{"compound": "cubic K3Sb", "space_group": "Fm-3m", "system": "at 2 GPa", "method": "PBE+D3", "computed band gap Eg [eV]": 1.3, "experiment": "K3Sb (cubic, Fm-3m): band gap 1.4 eV (p-type photocathode)"}
{"compound": "Sr2NiAsO6", "space_group": "Fm-3m", "method": "PBE+U", "largest atomic spin magnetic moment [μB]": 1.790}
{"compound": "GeSi3O8", "space_group": "C2/m", "system": "+2% biaxial strain in the (100) plane", "method": "DFT-r2SCAN", "low-frequency dielectric constant": 12}
{"compound": "InBAsSb", "space_group": "P3m1", "method": "PW91", "remark": "doubtful", "modulus of rigidity (Hill average) [GPa]": 35.47, "aggregate Young's modulus Y (VRH) [GPa]": 89.14, "c11 [GPa]": 107.9, "c12 [GPa]": 39.33, "c13 [GPa]": 25.08, "c33 [GPa]": 158.2}
{"compound": "CdNa", "space_group": "Pmmn", "system": "-1.2% [100] uniaxial strain", "method": "DFT-PBEsol", "D(E) averaged from about 0.2 eV below to about 0.2 eV above EF [states/eV per atom]": 0.383, "elastic strain energy [meV/atom]": 0.944, "uniaxial stress (tension positive) [GPa]": -0.579}
{"compound": "Sn2RbKO3", "space_group": "R-3m", "system": "+0.8% (0001) biaxial strain", "method": "DFT (LDA)", "computed band gap Eg [eV]": 0.9}
{"compound": "SnMg2SiN4", "space_group": "I-4", "method": "revPBE", "computed minimum direct band gap [eV]": 2.364}
{"compound": "cubic BAs", "system": "+2.25% shear, axes [110] and [001]", "method": "DFT-r2SCAN", "computed band gap Eg [eV]": 1.3, "experiment": "unstrained BAs (zincblende, F-43m): band gap 1.82 eV"}
{"compound": "ZrCu", "space_group": "Pm-3m", "system": "+0.5% [110] uniaxial strain", "method": "DFT-r2SCAN", "computed band gap Eg [eV]": 0.0}
{"compound": "Sn4S2TeSe", "space_group": "Pm", "system": "(001)-plane biaxial strain: +2.4%, cell clamped out of plane", "method": "rVV10", "remark": "doubtful", "electron effective mass m* [m_e]": 0.37}
{"compound": "Eu3Y7RhCd3", "space_group": "P63/mmc", "method": "PBE+U", "cell volume per atom [Å³ per atom]": 30}
{"compound": "corundum-type Rh2O3", "system": "+1% (0001) biaxial strain", "method": "PET-OMat-S (machine-learned potential)", "elastic strain energy [meV/atom]": 1.998, "mean in-plane stress σ∥ (positive = tensile) [GPa]": 2.937}